Simulation summary

Task: estimate the DFT-PBEsol result for FeCo2Ni4(11-20) in R3m, No. 160 (6.1 Å slab).
Answer: surface energy γ 2.74 J m⁻²

Task: estimate the DFT-PBEsol result for the (11-20) surface of La6Co2Pd in P-31m (10.4 Å film).
Answer: surface energy γ 0.90 J m⁻²

Q: What does vdW-DF2 give for the (101) surface of Sr2PdGa10 in I4/mmm (8.6 Å film) (remark: doubtful: it includes the strain energy of another functional's geometry)?
A: The surface energy γ is 0.43 J m⁻².

Task: estimate the DFT-PBEsol result for the (11-20) surface of Ni2CuAl5 in R3m (6.9 Å film).
Answer: surface energy γ 1.44 J m⁻²

Q: What does DFT-HSE06 give for Ca2Ge3O8(110) in C2/m, No. 12 (15.4 Å slab)?
A: The surface energy γ is 0.88 J m⁻².

Q: What does GAM give for CaB2C2(100) in I4/mcm, No. 140 (8.0 Å slab)?
A: The surface energy γ is 1.91 J m⁻².

Q: What does HISS give for Ca2Cu3Ga(10-10) in P63/mmc, No. 194 (4.6 Å slab) (remark: doubtful: it includes the strain energy of another functional's geometry)?
A: The surface energy γ is 0.70 J m⁻².

Q: What does DFT-r2SCAN give for NaScS2(11-20) in R-3m, No. 166 (7.4 Å slab)?
A: The surface energy γ is 0.81 J m⁻².

Task: estimate the DFT-PBEsol result for the (100) surface of Mg2CdZn2Se5 in Imm2 (4.1 Å film).
Answer: surface energy γ 0.36 J m⁻²

Task: estimate the DFT-PBEsol result for the (100) surface of K3H2F in Immm (9.7 Å film).
Answer: surface energy γ 0.35 J m⁻²

Q: What does MACE-MPA-0 (machine-learned potential) give for Hf2NiCu3Al2(11-20) in P3m1, No. 156 (6.2 Å slab)?
A: The surface energy γ is 1.64 J m⁻².

Q: What does DFT-HSE06 give for HfAu2Zn(110) in Fm-3m, No. 225 (9.2 Å slab) (remark: doubtful: it includes the strain energy of another functional's geometry)?
A: The surface energy γ is 1.41 J m⁻².

Task: estimate the DFT-PBEsol result for the (0001) surface of UPt3 in P63/mmc (9.9 Å film).
Answer: surface energy γ 1.50 J m⁻²

Q: What does DFT-PBEsol give for BaNiAuP(100) in P4/nmm, No. 129 (5.8 Å slab)?
A: The surface energy γ is 0.94 J m⁻².

Task: estimate the DFT-r2SCAN result for FeIr2Rh(110) in Pmm2, No. 25 (8.7 Å slab) (remark: not the ground state; doubtful: it includes the strain energy of another functional's geometry).
Answer: surface energy γ 2.23 J m⁻²

Q: What does PET-OMat-S (machine-learned potential) give for MoInO4(001) in P21/c, No. 14 (7.3 Å slab)?
A: The surface energy γ is 0.67 J m⁻².